Computed values

| compound | space group | system | functional | remark | result |
|---|---|---|---|---|---|
| CH3C(O)2CHC(CH2)O* dissociation to CH3C(O)2CHC(CH)O* + H* at the (110) surface of molybdenum | - | - | harmonic transition-state theory on rev-vdW-DF2 | this method missed its lab check on barriers | log₁₀ of the forward rate constant k_f (s⁻¹) at 200 °C 6.8; log₁₀ of the forward rate constant k_f (s⁻¹) at 300 °C 7.9; log₁₀ of the forward rate constant k_f (s⁻¹) at 400 °C 8.7; log10 k_b (s⁻¹ per site, unit coverages) at 300 °C 4.3 |
| free-standing ZrO2 slab (parent phase: polar orthorhombic Pca21, orientation: (011), cation layers: 8) | - | polar axis along c, 1 × (O → 2 Cl) per face per 38 Å² cell, face polarity as cut | r2SCAN+rVV10 | not checked against measurements; the film left that phase as it relaxed, and what it became depends on the search; rough, as the bare film leaves this phase | E_sub per substitution of 2 Cl for one O on the pristine slab, using HCl and producing H2O (negative when energetically favoured) -1.923 eV |
| copper (Cu) | Fm-3m | interstitial phosphorus atom (P_{i}), lowest-energy site, P referenced to PH3 with H2 as by-product | RPBE on rescaled r2SCAN geometries | not checked against measurements | heat of solution without zero-point correction 2.27 eV; dissolution energy with r2SCAN zero-point correction 2.10 eV |
| Cl adatom on a bare TaC(100) slab | - | coverage of 0.78 nm⁻² | r2SCAN+rVV10 | - | Q_Bader(adsorbate), net -0.67 e; adsorbate-induced work-function shift, Δφ 0.55 eV; adsorbate spin magnetic moment from Hirshfeld partitioning (absolute value) 0.00 Bohr magnetons |
| zinc blende gallium monoarsenide | - | boron-on-gallium substitution (BGa), ground-state structure at each charge state q | HSE06 | - | diagonal component of the isotropic elastic dipole tensor, P_11 = P_22 = P_33 (charge state 0, positive for lattice expansion) -10.2 eV |
| free pair of neutral germanium and krypton atoms | - | lowest state found, φ defined by V(r) = (Z_1Z_2e²/4πε_0r)φ(r) | scalar-relativistic r2SCAN | not checked against measurements | screening function at an interatomic distance of 0.25 Å 0.176; screening function at an interatomic distance of 0.3 Å 0.136; screening function at an interatomic distance of 0.35 Å 0.106; screening function at an interatomic distance of 0.4 Å 0.0847; screening function at an interatomic distance of 0.45 Å 0.0680; screening function at an interatomic distance of 0.5 Å 0.0553 |
| gas-phase dissociative ionization e⁻ + SnCl2(OEt) → SnCl(OEt)⁺ + Cl + 2 e⁻ | - | - | B2GP-PLYP-D3(BJ)//ωB97X-D3(BJ) | not checked against measurements | 0 K thermochemical limit for the reaction 11.00 eV |
| surface V_Al on OsAl(111) (CsCl prototype, Al termination) | - | bulk-truncated surface, most stable termination | PBEsol | not checked against measurements; its lowest form is Os vacancy plus Os on Al's site; this ideal face wouldn't be stable in equilibrium | effective formation energy (stoichiometric bulk reference, 300 °C) 0.28 eV |
| a-Si3N4 surface bearing 4.3 NH2 groups and 4.3 NH groups per nm² | - | reaction [C4H7O2]* + HfCl4 → Cl* + [C4H7O2]HfCl3 at a full inhibitor layer of butanoic acid (bound by nPrCOOH + NH2* → C4H7O2* + NH3; 4.3 per nm²), supercell area of 1.16 nm² | HSE06-D3(BJ)//r2SCAN+rVV10 | not checked against measurements; a higher saddle may lie on the way; an unconfirmed saddle; its edge-sharing tetrahedra may be unusually reactive; one patch of a glass that a learned potential made; the slab has a lower form | saddle-point energy relative to the isolated reactants 1.81 eV; E_a from the adsorbed state 3.13 eV |
| the reaction SiH2OC(CH3)(CHC(CH3)(O))* → SiHOC(CH3)(CHC(CH3)(O))* + H* on Ru(0001) | - | - | RPBE//rev-vdW-DF2 | the top lies below the separated reactants or products | activation barrier relative to the adsorbed reactant -0.02 eV |
| alpha-quartz silicon(IV) oxide | - | interstitial boron atom (B_{i}), charge -1, atom: O with 1 B at 1.31 Å and 1 Si at 1.78 Å, part of the defect | PBEsol ΔSCF on r2SCAN geometries | such values missed their lab check | O 1s BE shift vs. pristine crystal -2.22 eV |
| polar orthorhombic (Pca21) HfO2 with In on 3.12% of the cation sites and Nb on 3.12% of the cation sites | - | stress-free, one quasi-random Hf30InNbO64 cell | r2SCAN | not checked against measurements | cell parameter a 5.249 Å; b lattice parameter 5.028 Å; lattice constant c 5.061 Å |
| aqueous-phase ligand exchange equilibrium [In(NH3)3(H2O)3]³⁺ + NH3 ⇄ [In(NH3)4(H2O)2]³⁺ + H2O | - | - | LC-ωPBE-D3(BJ)/SMD//B3LYP-D4 with no outer waters | the same calculation in ωB97M-V/SMD missed its lab check; the method's mean absolute error on like measurements is 8.8 log units | log10 K_assoc at T = 25 °C 7.1 |
| gaseous Al(iPr)⁺ | - | doublet, cation of: isopropylaluminium | ωB97X-D3(BJ) | - | zero-point energy 2.499 eV |
| Cu2O(100) with 5.6×10¹⁴ cm⁻² bridging OH (copper native oxide model) | - | bis(ethylcyclopentadienyl)ruthenium adsorbed, supercell area of 1.43 nm² | optB88-vdW//r2SCAN+rVV10 | not checked against measurements | molecular E_ads, negative for exothermic adsorption -1.17 eV |
| alpha-calcium difluoride | - | carbon-on-calcium substitution (CCa) | DD-RSH-CAM | this charge state isn't settled | minimum C–F interatomic distance in charge state -2 1.30 Å; C displacement from the ideal lattice site, charge state -2 1.84 Å; minimum C–F interatomic distance in charge state -3 1.81 Å; C displacement from the ideal lattice site, charge state -3 2.15 Å |
| hafnium zirconate (HfZrO4) | Cmmm | tungsten-on-zirconium substitution (WZr) | r2SCAN | the spin is unsure | unpaired electron count at charge +2 0.0; unpaired electron count at charge +1 1; unpaired electron count at charge 0 2; unpaired electron count at charge -1 3; μ_W in the PAW sphere at defect charge state q = +1 0.85 Bohr magnetons; μ_W in the PAW sphere at defect charge state q = 0 1.67 Bohr magnetons |
| polar orthorhombic (Pca2_1) ZrO2, Sn on 3.12% of cation sites, uncompensated O vacancies on 1.56% of O sites | - | zero stress, one Zr31SnO63 SQS supercell, coherent switching path through the t-phase | PBEsol | not checked against measurements | ferroelectric switching barrier 39.4 meV per formula unit; energy of the polarization-reversed state with respect to the starting state, for a fixed dopant arrangement 26.9 meV per formula unit; half of the polarisation reversal 2P_s along the c-axis 49.4 μC/cm² |
| amorphous In-Zn oxide (In:Zn = 1:5) | - | In atom (bonded to 5 O; 3.38 Å from the defect) at interstitial H (charge -1; as a hydroxyl; nearest metals Zn at 2.4 Å, Zn at 2.4 Å, Zn at 2.6 Å, Zn at 2.8 Å and Zn at 2.9 Å) | r2SCAN | such values missed their lab check, which had only other elements; a learned potential made the glass; it may ionize in a larger cell; metals trap two of the electrons, and in HSE06 such forms are almost never as stable as charge +1; includes a lasting rearrangement of the glass; the sign means little, as η is near 1 | ¹¹⁵In C_Q 247 MHz; quadrupolar asymmetry parameter η_Q 0.95 |
| B20 cobalt monosilicide | - | no grain boundaries, completely diffuse surface scattering, orientation average | r2SCAN + a Boltzmann size-effect model | not checked against measurements; its bulk resistivity comes from a calculation that missed its lab check; leaves out conduction by topological surface states | resistivity at 295 K for a film thickness of 5 nm 208 μΩ·cm; resistivity at 295 K for a film thickness of 10 nm 149 μΩ·cm; resistivity at 295 K for a film thickness of 20 nm 114 μΩ·cm; resistivity at 295 K for a film thickness of 50 nm 89.3 μΩ·cm |
| amorphous In-Ga-Zn oxide (In:Ga:Zn = 10:1:1) | - | In atom (bonded to 5 O at 2.07 to 2.28 Å) (the lower in coupling of 2 such), defect-free, quenched sample 1 | LAK on r2SCAN geometries | such values missed their lab check, which had only other elements; a learned potential made the glass | ¹¹⁵In C_Q 136 MHz |
| nitrogen incorporated in place of oxygen in an amorphous Ga-Zn-O network (Ga-to-Zn ratio of 1 to 5) | - | on a host O site, original nearest neighbours Zn (1.88 Å), Zn (1.90 Å) and Ga (1.98 Å) | HSE06 (relaxed in HSE06) | a learned potential made the glass; not checked against measurements, and a related check on crystals missed; one site in one model; includes a lasting rearrangement of the glass | ΔE_rxn of O vacancy filling (½N2 reference, charge 0 → -1, E_F = E_C, negative when favored) 1.17 eV; ΔE_rxn of O vacancy filling (½N2 reference, charge +2 → -1, E_F = E_C, negative when favored) 0.44 eV |
| solid Co(C5H5)2 | - | molecular crystal, space group P21/c, 2 formula units per primitive cell, hypothetical packing copied from the Fe analogue | rev-vdW-DF2 | - | density 1.657 g/cm3; cell edge length parallel to the unique axis 8.088 Å |
| gas-phase dissociation CoCl(tmeda) → CoCl + tmeda | - | tmeda: tetramethylethylenediamine | r2SCAN-D4//ωB97X-D3(BJ) | not checked against measurements; the double hybrid and the other functionals disagree | energy required to break the bond at T = 0 K 2.34 eV |